Computed values

When tetragonal Zr$_{5}$Si$_{2}$Sb in I4/mcm is calculated with DFT-r2SCAN, the states at the Fermi level per eV per atom of its element (Zr 4d) is 1.10, the states at the Fermi level per eV per atom of its element (Si 3p) is 0.16, the states at the Fermi level per eV per atom of its element (Sb 5s) is 0.012 and the states at the Fermi level per eV per atom of its element (Sb 5p) is 0.080.

We ran r²SCAN+rVV10 on orthorhombic CsCuHfSe$_{2}$S in Cmcm and found that its energy above hull is 0.0 meV/atom, its cohesive energy is 4.73 eV/atom, its density is 6.29 g/cm³ and its formation energy with spin-orbit coupling is -1.383 eV/atom.

We ran r²SCAN+rVV10 on monoclinic Ca$_{2}$ScZrSb$_{4}$ in P2/m and found that its bulk modulus is 57 GPa.

We ran r²SCAN+rVV10 on TlAlThS4 in P21/m and found that its nearest neighbours (Al–S) is 2.21 Å, its nearest neighbours (Th–S) is 2.79 Å and its nearest neighbours (Tl–S) is 3.12 Å.